Simulation summary

reaction SiH2(SiH3)-SiH3 + H2O (Si-Si cleavage, aqueous, Si cluster model), no further explicit solvent waters, etchant at 1 M, direct pathway, no adduct by DLPNO-CCSD(T)/CBS//B3LYP-D4 plus ωB97M-V/SMD solvation (remark: this method missed its lab check; the change with temperature is unreliable) => log10(k_Eyring/s⁻¹) per bond at 80 °C in pure water -15.9, log10(k_Eyring/s⁻¹) per bond at 160 °C in pure water -11.3
reaction in which HOCl in water oxidizes the silicon–germanium bond of the SiGe model cluster SiH2(GeH3)-GeH3, oxidation in a single elementary step, 1 molar etchant, 3 more waters included explicitly by ωB97M-V/C-PCM//B3LYP-D4 (remark: this method missed its lab check; the change with temperature is unreliable; only the oxidant's O transfer was searched, and its Cl transfer may be much faster; ωB97M-V's barriers for Ge and SiGe are far above those from measured etch rates) => common logarithm of the transition-state theory (TST) rate per bond per second in 1 molar etchant at 80 °C -6.5
HF2⁻ attack on the Si-Si bond of Si(OH)3-SiH2CH3 in aqueous solution (carbon-doped silicon cluster model), 3 added explicit waters, c(etchant) = 1 mol/L, along the associative path by PBE0-D3(BJ)/SMD//B3LYP-D4 (remark: this method missed its lab check; the change with temperature is unreliable) => common logarithm of the transition-state theory (TST) rate per bond per second in 1 molar etchant at 80 °C -1.8
reaction of HF2⁻ with Si(CH2SiH3)(OH)2-OSiH3 in water that breaks the Si-O bond (cluster model of a low-k film or silane monolayer), 3 added explicit waters, c(etchant) = 1 mol/L, along the associative path by ωB97M-V/C-PCM//B3LYP-D4 (remark: this method missed its lab check; the change with temperature is unreliable) => common logarithm of the transition-state theory (TST) rate per bond per second in 1 molar etchant at 80 °C 2.7
NH3-aided breaking of the Si-H bond of SiF3-H by H2O under aqueous conditions, 3 added explicit waters, c(etchant) = 1 mol/L, along the associative path by PBE0-D3(BJ)/SMD//B3LYP-D4 (remark: this method missed its lab check; the change with temperature is unreliable) => common logarithm of the transition-state theory (TST) rate per bond per second in 1 molar etchant at 80 °C -0.1
reaction of the WO3 model cluster WO2(OH)-OWO2OH with HF2⁻ and NH4⁺ in water that breaks the W–O bond, reactants plus 3 explicit H2O, preformed etchant complex conc. 1 M, incoming group attaches to the metal first by ωB97M-V/C-PCM//B3LYP-D4 (remark: this method missed its lab check; the vibrations don't confirm a saddle; the metal has fewer neighbors than in many solids, so may react far more easily than its film; the metal may hold too few waters; ωB97M-V's barriers on metals are below measured ones; forms with a further bridge, which can be much lower, were left out) => log10 of the Eyring rate constant per bond (s⁻¹) at 25 °C and 1 M preassociated etchant 1.9
reaction in which HF2⁻ cleaves the Ti–N bond of TiF3-NHTi(OH)3, a model fragment of an oxidised titanium nitride surface, in an aqueous medium, 3 extra explicit H2O, [etchant] = 1 M, incoming ligand coordinates to the metal first by ωB97M-V/C-PCM//B3LYP-D4 (remark: this method missed its lab check; the change with temperature is unreliable; the metal has fewer neighbors than in many solids, so may react far more easily than its film; the metal may hold too few waters; ωB97M-V's barriers on metals are below measured ones; forms with a further bridge, which can be much lower, were left out) => common logarithm of the transition-state theory (TST) rate per bond per second in 1 molar etchant at 80 °C 5.5
aqueous-phase hydrolysis of the B–N linkage in the cluster B(OH)2-NHBH2 modelling boron nitride, +3 explicit H2O, pure H2O, associative by DLPNO-CCSD(T)/CBS//B3LYP-D4 plus ωB97M-V/SMD solvation (remark: this method missed its lab check; a lower path may exist) => log10(k_Eyring/s⁻¹) per bond at 25 °C in pure water -6.2
cleavage of the Si-N bond in Si(NHSiH3)2(NH2)-NHSiH3 (Si3N4 cluster model) by aqueous HF in the presence of H3PO4, associative route in 1 M pre-associated etchant with 3 extra explicit solvent waters by PBE0-D3(BJ)/SMD//B3LYP-D4 (remark: this method missed its lab check; the change with temperature is unreliable; ωB97M-V's Si-N barriers are far below those from measured etch rates) => log10 of the Eyring rate constant per bond (s⁻¹) at 80 °C and 1 M preassociated etchant 6.7, log10 of the Eyring rate constant per bond (s⁻¹) at 160 °C and 1 M preassociated etchant 6.7
aqueous ClO⁻ oxidation of the corner SiH-Si bond on an H-terminated Si10 cage representing Si(111), with 3 extra water molecules treated explicitly, 1 mol L⁻¹ etchant, oxidation via a multistep mechanism by LC-ωPBE-D3(BJ)/SMD//B3LYP-D4 (remark: this method missed its lab check; the change with temperature is unreliable; only the oxidant's O transfer was searched, and its Cl transfer may be much faster) => common logarithm of the transition-state theory (TST) rate per bond per second in 1 molar etchant at 80 °C -1.9
Ge–Ge oxidation in GeH(GeH3)2–GeH3 (Ge cluster model) by CH3CO3H(aq), oxidation in a single elementary step, 1 molar etchant, 3 more waters included explicitly by LC-ωPBE-D3(BJ)/SMD//B3LYP-D4 (remark: this method missed its lab check; the change with temperature is unreliable; B3LYP-D4 and ωB97M-V disagree, so the saddle may be misplaced; ωB97M-V's barriers for Ge and SiGe are far above those from measured etch rates) => common logarithm of the transition-state theory (TST) rate per bond per second in 1 molar etchant at 80 °C -14.2
H3PO4-mediated Sn–O bond scission in the SnO2 model cluster Sn(OH)3-OSn(OH)3 in water, 1 additional explicit water molecule(s), 1 M etchant, pathway starting with coordination of the new group to the metal by PBE0-D3(BJ)/SMD//B3LYP-D4 (remark: this method missed its lab check; the change with temperature is unreliable; rough, as its top isn't a saddle; the metal has fewer neighbors than in many solids, so may react far more easily than its film; the metal may hold too few waters; ωB97M-V's barriers on metals are below measured ones; forms with a further bridge, which can be much lower, were left out) => common logarithm of the transition-state theory (TST) rate per bond per second in 1 molar etchant at 80 °C 7.2, common logarithm of the transition-state theory (TST) rate per bond per second in 1 molar etchant at 160 °C 8.2
the aqueous cleavage of the Si-H bond of Si(OH)3-H by water (helped by NH3), 3 further explicit waters, etchant at 1 mol/L, associative path by LC-ωPBE-D3(BJ)/SMD//B3LYP-D4 (remark: this method missed its lab check; the change with temperature is unreliable) => common logarithm of the transition-state theory (TST) rate per bond per second in 1 molar etchant at 80 °C -0.3
Si–F bond cleavage in Si(OH)3-F by OH⁻ in aqueous solution, no additional explicit H2O molecules, 1 mol/L etchant, associative route by r2SCAN-D4/SMD//B3LYP-D4 (remark: this method missed its lab check; the change with temperature is unreliable; with so few waters the barrier may be far off) => common logarithm of the transition-state theory (TST) rate per bond per second in 1 molar etchant at 80 °C 4.4
B–N bond rupture of B(NH2)2–NHB(NH2)2, a boron nitride cluster model, by water-solvated HF2⁻, 3 added explicit waters, c(etchant) = 1 mol/L, along the associative path by LC-ωPBE-D3(BJ)/SMD//B3LYP-D4 (remark: this method missed its lab check; the change with temperature is unreliable) => common logarithm of the transition-state theory (TST) rate per bond per second in 1 molar etchant at 80 °C 1.9
the aqueous cleavage of the Si-Si bond of SiF3-Si(SiH3)2GeH3 (a cluster model of SiGe) by HF2⁻, 3 further explicit waters, etchant at 1 mol/L, associative path by ωB97M-V/C-PCM//B3LYP-D4 (remark: this method missed its lab check; the change with temperature is unreliable) => common logarithm of the transition-state theory (TST) rate per bond per second in 1 molar etchant at 80 °C 6.6